Calculated properties

We ran PBEsol on tellurium incorporated on the indium sublattice (TeIn) in BiIn [P4/nmm] (1 in 16) (remark: doubtful: it relaxed to a cell whose proportions differ from the given one's by over 8%) and found that its DOS near E_F (about ±0.4 eV) is 0.395 states/eV per atom.
When Al substituting for Pb in Sc2Pd2Pb [P4/mbm] (1 in 6) is calculated with HSE12s, the DOS near E_F (about ±0.4 eV) is 0.450 states/eV per atom.
When IrRuMgGe(110) [F4̄3m] (8.5 Å film) is calculated with HSE06, the DOS near E_F (about ±0.2 eV) is 0.314 states/eV per atom.
We ran r2SCAN on SnPb₄Te₅(110) [I4/mmm] (9.6 Å film) and found that its computed VBM–CBM gap is 0.89 eV. Measurements on Pb0.8Sn0.2Te (alloy, Fm-3m) find a band gap of 0.21 eV (300 K, p-type, electrolyte contact, near-surface region, capacitance-voltage extrapolation).
We ran SCAN+rVV10 on lead incorporated on the germanium sublattice (PbGe) in A15 Nb₃Ge [Pm3̄n] (1 in 8) and found that its DOS near E_F (about ±0.4 eV) is 1.010 states/eV per atom.
When lead incorporated on the indium sublattice (PbIn) (site 1 of 5) in Ga₂In₅P₂As₅ [Cm] (1 in 20) is calculated with PBEsol (remark: doubtful), the M_tot per cell is 0.330 μ_B and the largest on-site spin moment is 0.033 μ_B.
We ran r2SCAN+rVV10 on CoPS(010) [Pmn2₁] (8.7 Å film) and found that its surface energy per unit area is 1.91 J m⁻².
When Al₇Ti₆ [R3̄m] is calculated with r2SCAN, the a-axis length is 5.135 Å and the lattice parameter c is 27.39 Å.
When Cr₂Mo₃W₃N₈ [P3m1] is calculated with LDA, the DOS near E_F (about ±0.4 eV) is 0.523 states/eV per atom.
We ran rVV10 on an atomically thin sheet of Ga₄TeSeS₂ [Pm] (1 layer) (remark: doubtful) and found that its electron affinity χ is 4.17 eV.
When a neutral vacancy on the selenium sublattice (VSe) (site 2 of 4) in a sheet of ordered Hf₀.₇₅Ti₀.₂₅Se₂ (36-atom cell) is calculated with PBEsol, the electron work function is 4.97 eV.
We ran r2SCAN on a neutral vacancy on the nitrogen sublattice (VN) (site 2 of 2) in In₃NP₂ [P3m1] (36-atom cell) and found that its M_tot per cell is 1 μ_B and its largest on-site spin moment is 0.086 μ_B.
When InScSe₂(112̄0) [R3m] (5.7 Å film) is calculated with HSE06, the computed smallest direct gap is 1.736 eV.
We ran PBEsol on bismuth incorporated on the manganese sublattice (BiMn) in HgMnCd₂Te₄ [Pmm2] (1 in 4) and found that its energy of substitution is 0.80 eV.
When Ni₇Nb₂ [C2/m] is calculated with PBEsol, the atomic volume is 11.8 Å³ per atom.
We ran PBEsol on Ir₂LaO₆ [P3̄1m] and found that its magnetic moment is 0.31 Bohr magnetons per atom.
We ran HISS+SOC on Ruddlesden-Popper Cd₂Rb₃Cl₇(100) (7.8 Å film) (remark: doubtful: it includes the strain energy of another functional's geometry) and found that its surface energy per unit area is 0.17 J m⁻².
We ran PET-MAD-S 1.6 (machine-learned potential) on a neutral vacancy on the selenium sublattice (VSe) (next to 3 Ca and 3 La) in La₅Ca₃Se₈ [R3̄m] (32-atom cell, from the pure elements) and found that its E_form is 4.85 eV.
When Zn₃Ir₃Mg₂(010) [Amm2] (5.9 Å film) is calculated with SCAN+rVV10, the electron work function is 4.87 eV.
When PbGeTeO₆ [P312] is calculated with HSE06, the computed max. energy gap near E_F is 3.456 eV and the computed highest occupied to lowest unoccupied eigenvalue gap is 3.456 eV.
When the (110) surface of Y2RhPd [Fm-3m] (9.7 Å film) is calculated with mBEEF, the DOS near E_F (about ±0.2 eV) is 0.577 states/eV per atom.
We ran r2SCAN on a neutral phosphorus self-interstitial (Pᵢ) in Ga₄PAsSb₂ [Amm2] (32-atom cell, from the pure elements) and found that its E_form is 2.13 eV.
When Ni₉Co₃Fe₂Mn₂ [Pmm2] is calculated with PBEsol, the DOS near E_F (about ±0.4 eV) is 1.042 states/eV per atom, the spin polarization near E_F is -7.23 % and the largest on-site spin moment is 2.776 μ_B.
We ran r2SCAN on a sheet of NiNb2S4Se2 [C2/m] (2 layers) and found that its DOS near E_F (about ±0.2 eV) is 0.178 states/eV per atom.
When GaYSe₂ [R3̄m] is calculated with PBEsol, the isotropic shear modulus μ (Hill approximation) is 29.66 GPa, the VRH Young's modulus is 72.50 GPa, the elastic tensor component C11 is 80.68 GPa, the elastic tensor component C12 is 19.22 GPa, the elastic tensor component C13 is 28.64 GPa and the elastic tensor component C33 is 77.02 GPa.
When Hf substituting for Ta in L12 TaCo3 [Pm-3m] (1 in 8) is calculated with SG4, the energy of substitution is 0.06 eV.
When indium incorporated on the zinc sublattice (InZn) (site 5 of 7) in ordered Cd₀.₁₂₅Zn₀.₈₇₅Te [P3m1] (1 in 21) is calculated with HSE06 (remark: doubtful), the M_tot per cell is 1 μ_B.
We ran PBEsol+DMFT on nitrogen incorporated on the oxygen sublattice (NO) (site 2 of 2) in Ni₄SrO₈ [R3̄m] (1 in 16) and found that its long-time d-shell moment in the paramagnet (maximum over sites) is 1.659 μ_B and its largest equal-time local magnetic moment of any d shell is 1.760 μ_B.
We ran HSE06 on a neutral vacancy on the barium sublattice (VBa) (14-fold site) in ordered Ba₀.₇₅Sr₀.₂₅Mg [P4/mmm] (32-atom cell, from the pure elements) (remark: doubtful: it includes the strain energy of another functional's geometry) and found that its E_form is 1.58 eV.
When an atomically thin sheet of Ta₂HfSe₆ [C2/m] (1 layer) is calculated with HISS, the DOS near E_F (about ±0.2 eV) is 0.393 states/eV per atom.
We ran B3LYP on Cu₂Y₂Sr₂SeSTe₄ [Amm2] and found that its median photon energy of the optical transitions is 5.721 eV.
We ran r2SCAN+SOC on InTi(110) [Pmma] (10.2 Å film) and found that its surface energy per unit area is 1.36 J m⁻².